Simulation summary

- Si2H6 adsorbate on Si-terminated TaSi2(10-12) bearing 15.7 F atoms nm⁻², periodic surface cell of 1.53 square nanometres: rev-vdW-DF2 (remark: the surface itself rearranges; the layer rearranges into a lower form than its reference; it may split as it lands; the layer has a lower arrangement that the search missed; the search may have missed a lower arrangement of the layer; may include a further rebuilding of the surface) shortest bond from adsorbate H to surface Si 1.90 Å, longest Si-H bond length within the adsorbate 1.57 Å, Si-Si bond length within the adsorbate 2.35 Å
- In-Ga-O in the amorphous phase (In:Ga at. ratio 1:1), In atom (neighbours O at 2.06, 2.09, 2.10, 2.20 and 2.26 Å; nearest metal Ga at 3.08 Å; 4.66 Å from the defect) at an O vacancy (charge +1; the missing O was bonded to 1 In and 2 Ga; nearest metals Ga at 1.6 Å, In at 2.1 Å, Ga at 2.8 Å, In at 3.4 Å and Ga at 3.5 Å): HSE06 on r2SCAN geometries (remark: a learned potential made the glass) net s spin on the atom (in its PAW sphere) 0.005 electrons, net p spin on the atom (in its PAW sphere) 0.002 electrons, net d spin on the atom (in its PAW sphere) 0.001 electrons
- diffusion of S along the Σ11 (113)[1-10] symmetric tilt GB in fcc Ir: r2SCAN meta-GGA (remark: this method missed its lab check) energy of the substitutional S above the most stable state of S there 0.00 eV, energy of the pair of substitutional S and a vacancy on Ir sites above the most stable state of S there 0.50 eV, energy of the S interstitial or interstitialcy above the most stable state of S there 1.41 eV
- OH-terminated amorphous SiO2 (4.1 OH nm⁻²), band of the antisymmetric Si-C stretch of CH3 bonded to Si (mixed with the skeletal bend at Si bonded to two C and two O; rock of CH3 bonded to Si; one mode per cell) at the reacting site after the step O-H* + SiMe3(OMe) → O-SiMe2(OMe)* + CH4, slab model with a cell area of 1.5 nm²: rev-vdW-DF2 (remark: not checked against measurements; one small patch, and a learned potential made the glass; the product may have lower forms) infrared intensity (per cell, field normal to the surface) 1.5 km/mol